First-principles data

TaWC (space group C2/m, #12), biaxial ε_∥ = -3.6%, (001) plane by MACE-MPA-0 (machine-learned potential) → strain energy E_s 64.74 meV atom⁻¹, half-trace of the in-plane stress tensor (compression negative) -21.24 GPa
Rb4GeS4 (space group P-43m, #215), biaxial ε_∥ = -3%, (001) plane by SevenNet-0 (machine-learned potential) → strain energy E_s 4.802 meV atom⁻¹, half-trace of the in-plane stress tensor (compression negative) -0.821 GPa
Mg3CTe (space group Pm-3m, #221), biaxial ε_∥ = -0.8%, (001) plane by PET-OMat-S (machine-learned potential) → strain energy E_s 0.983 meV atom⁻¹, half-trace of the in-plane stress tensor (compression negative) -1.106 GPa
BiSb3SeTe5 (space group Cm, #8), biaxially strained by -3% in the (001) plane, cell otherwise fixed by PET-MAD-S 1.6+D3(BJ) (machine-learned potential) → strain energy E_s 16.54 meV atom⁻¹, half-trace of the in-plane stress tensor (compression negative) -2.907 GPa
NiAg (space group R-3m, #166), +1.5% strain along the [0001] axis, no transverse cell relaxation by SevenNet-l3i5 (machine-learned potential) → strain energy E_s 1.985 meV atom⁻¹, uniaxial tensile stress (negative in compression) 2.832 GPa
hcp rhenium, +1.6% strain along the [1-100] axis, no transverse cell relaxation by PET-OMat-S (machine-learned potential) → strain energy E_s 6.394 meV atom⁻¹, uniaxial tensile stress (negative in compression) 8.206 GPa
NaYPd10 (space group P6/mmm, #191), uniaxial strain ε = -0.8% along [0001] by SevenNet-l3i5 (machine-learned potential) → strain energy E_s 0.666 meV atom⁻¹, uniaxial tensile stress (negative in compression) -1.450 GPa
MnFe6Co (space group P4/mmm, #123), biaxial ε_∥ = -1.5%, (001) plane by PET-OMat-S (machine-learned potential) → strain energy E_s 3.878 meV atom⁻¹, half-trace of the in-plane stress tensor (compression negative) -3.644 GPa
cinnabar-type cadmium(II) telluride, biaxial ε_∥ = -1.5%, (0001) plane by PBE+D3(BJ) → strain energy E_s 1.974 meV atom⁻¹, half-trace of the in-plane stress tensor (compression negative) -0.701 GPa
ordered BiTe0.5Se0.5 (space group P3m1, #156), biaxial ε_∥ = +2.25%, (0001) plane by GFN1-xTB (tight binding) → strain energy E_s 5.078 meV atom⁻¹, half-trace of the in-plane stress tensor (compression negative) 1.263 GPa
TlAlSb2 (space group P-4m2), +3% shear strain between [100] and [001] by PET-OMAD-S (machine-learned potential) → strain energy E_s 2.286 meV atom⁻¹, shearing stress (τ) 0.753 GPa
ordered Sn0.4Si0.6 (space group Imm2, #44), under +1.5% shear between [100] and [001] by GFN1-xTB (tight binding) → strain energy E_s 0.633 meV atom⁻¹, shearing stress (τ) 0.510 GPa
ScPb2NbO6 (space group Pmm2, #25), uniaxial strain ε = +0.8% along [010] by MACE-MPA-0 (machine-learned potential) → strain energy E_s 0.417 meV atom⁻¹, uniaxial tensile stress (negative in compression) 1.157 GPa
Si6CGe5 (space group P3m1, #156), biaxially strained by +1.6% in the (0001) plane, cell otherwise fixed by PET-OMat-S (machine-learned potential) → strain energy E_s 5.868 meV atom⁻¹, half-trace of the in-plane stress tensor (compression negative) 2.862 GPa
InGa2Al3N6 (space group P3m1, #156), uniaxial strain ε = -2% along [0001] by PET-OMat-S (machine-learned potential) → strain energy E_s 4.532 meV atom⁻¹, uniaxial tensile stress (negative in compression) -5.973 GPa
tungsten(IV) sulfide, isolated sheet, +2% in-plane uniaxial strain perpendicular to the shortest lattice vector, other dimensions fixed by DFT (PBE) → strain energy E_s 5.272 meV atom⁻¹, σ_2D (uniaxial, tensile positive) 2.821 N/m